| Formula | System | Theory | Remark | Result |
|---|---|---|---|---|
| the reaction Co(Me-amd)* + H* → Co* + HMe-amd* on Co(0001) | HMe-amd: N,N'-dimethylacetamidine, Me-amd: N,N'-dimethylacetamidinate | harmonic transition-state theory on rev-vdW-DF2 | this method missed its lab check on barriers; the saddle is only one stage's, and another may be higher; DFT didn't follow the whole path | log10 of the forward rate constant in s⁻¹ (200 °C, per site at unit coverages) -3.0; log10 of the forward rate constant in s⁻¹ (300 °C, per site at unit coverages) -0.1; log10 of the forward rate constant in s⁻¹ (400 °C, per site at unit coverages) 1.9; log10 of the backward rate constant in s⁻¹ (300 °C, per site at unit coverages) 4.9 |
| decomposition of chemisorbed or physisorbed CH3NHCH to surface-bound CH3NHC and H on Al/Co-terminated CoAl(110) | - | harmonic transition-state theory on rev-vdW-DF2 | this method missed its lab check on barriers; the saddle is mainly another motion than the bond's breaking | log10 of the forward rate constant in s⁻¹ (200 °C) 10.2; log10 of the forward rate constant in s⁻¹ (300 °C) 10.8; log10 of the forward rate constant in s⁻¹ (400 °C) 11.2; log10 of the backward rate constant in s⁻¹ (300 °C, per site at unit coverages) -0.4 |
| elementary step Mo(CO)4* + * → Mo(CO)3* + CO* on Mo(111) | - | harmonic transition-state theory on rev-vdW-DF2 | this method missed its lab check on barriers | log10 of the forward rate constant in s⁻¹ (200 °C) 12.3; log10 of the forward rate constant in s⁻¹ (300 °C) 12.4; log10 of the forward rate constant in s⁻¹ (400 °C) 12.5; log10 of the backward rate constant in s⁻¹ (300 °C, per site at unit coverages) 9.4 |
| the reaction Mo(CO)5* → Mo(CO)4* + CO* on Si-terminated Mo3Si(110) | - | harmonic transition-state theory on RPBE//rev-vdW-DF2 | a bond is so stretched that an adsorbate may be little more than its pieces; the saddle is mainly another motion than the bond's breaking | log10 of the forward rate constant in s⁻¹ (200 °C) 12.2; log10 of the forward rate constant in s⁻¹ (300 °C) 12.3; log10 of the forward rate constant in s⁻¹ (400 °C) 12.4 |
| CH3C(CH2)(CH3)NH2(ad) → CH3C(CH2)2NH2(ad) + H(ad) on β-Mo2N(001) (Mo/N-terminated) | - | harmonic transition-state theory on r2SCAN+rVV10//rev-vdW-DF2 | the same calculation in rev-vdW-DF2 missed its lab check on barriers | log10 of the forward rate constant in s⁻¹ (200 °C) 7.3; log10 of the forward rate constant in s⁻¹ (300 °C) 8.2; log10 of the forward rate constant in s⁻¹ (400 °C) 8.9; log10 of the backward rate constant in s⁻¹ (300 °C, per site at unit coverages) 4.1 |
| decomposition of chemisorbed or physisorbed NH2 to surface-bound NH and H on Ni/Si-terminated NiSi(111) | - | harmonic transition-state theory on rev-vdW-DF2 | this method missed its lab check on barriers | log10 of the forward rate constant in s⁻¹ (200 °C) 3.8; log10 of the forward rate constant in s⁻¹ (300 °C) 5.1; log10 of the forward rate constant in s⁻¹ (400 °C) 6.0; log10 of the backward rate constant in s⁻¹ (300 °C, per site at unit coverages) 3.8 |
| elementary step CH2NH2* + * → CH2NH* + H* on Ru(0001) | - | harmonic transition-state theory on optB88-vdW//rev-vdW-DF2 | the same calculation in rev-vdW-DF2 missed its lab check on barriers | log10 of the forward rate constant in s⁻¹ (200 °C) 2.9; log10 of the forward rate constant in s⁻¹ (300 °C) 4.7; log10 of the forward rate constant in s⁻¹ (400 °C) 6.0; log10 of the backward rate constant in s⁻¹ (300 °C, per site at unit coverages) 1.6 |
| H atom transfer from adsorbed SiHN(CH3)2 to the Si-terminated TaSi2(10-12) surface, leaving SiN(CH3)2* | - | harmonic transition-state theory on optB88-vdW//rev-vdW-DF2 | the same calculation in rev-vdW-DF2 missed its lab check on barriers | log10 of the forward rate constant in s⁻¹ (200 °C) 12.5; log10 of the forward rate constant in s⁻¹ (300 °C) 12.8; log10 of the forward rate constant in s⁻¹ (400 °C) 13.0; log10 of the backward rate constant in s⁻¹ (300 °C, per site at unit coverages) 10.6 |
| the reaction CH2CHCH2* → CH2CHCH* + H* on Al/Ir-terminated IrAl(110) | - | harmonic transition-state theory on optB88-vdW//rev-vdW-DF2 | the same calculation in rev-vdW-DF2 missed its lab check on barriers | log10 of the forward rate constant in s⁻¹ (200 °C) 4.4; log10 of the forward rate constant in s⁻¹ (300 °C) 6.0; log10 of the forward rate constant in s⁻¹ (400 °C) 7.1; log10 of the backward rate constant in s⁻¹ (300 °C, per site at unit coverages) 6.6 |
| isomerization of the cyclic adsorbate cyclo[CH(O)CHCHCHCH]* to ring-opened CHCHCHCHCHO* on Cu(111) | - | harmonic transition-state theory on r2SCAN+rVV10//rev-vdW-DF2 | the same calculation in rev-vdW-DF2 missed its lab check on barriers | log10 of the forward rate constant in s⁻¹ (200 °C) 5.5; log10 of the forward rate constant in s⁻¹ (300 °C) 6.8; log10 of the forward rate constant in s⁻¹ (400 °C) 7.8; log10 of the backward rate constant in s⁻¹ (300 °C) 6.4 |
| the reaction AlH(CH3)2* + TiCl4* → AlH(CH3)2Cl* + TiCl3* on Al-terminated γ-TiAl(110) | - | harmonic transition-state theory on r2SCAN+rVV10//rev-vdW-DF2 | the same calculation in rev-vdW-DF2 missed its lab check on barriers; the slab's lower magnetic state isn't used | log10 of the forward rate constant in s⁻¹ (200 °C, per site at unit coverages) 1.8; log10 of the forward rate constant in s⁻¹ (300 °C, per site at unit coverages) 4.0; log10 of the forward rate constant in s⁻¹ (400 °C, per site at unit coverages) 5.5 |
| elementary step CH2NH2* + * → CHNH2* + H* on Ni(111) | - | harmonic transition-state theory on r2SCAN+rVV10//rev-vdW-DF2 | the same calculation in rev-vdW-DF2 missed its lab check on barriers | log10 of the forward rate constant in s⁻¹ (200 °C) 8.5; log10 of the forward rate constant in s⁻¹ (300 °C) 9.2; log10 of the forward rate constant in s⁻¹ (400 °C) 9.8; log10 of the backward rate constant in s⁻¹ (300 °C, per site at unit coverages) 8.0 |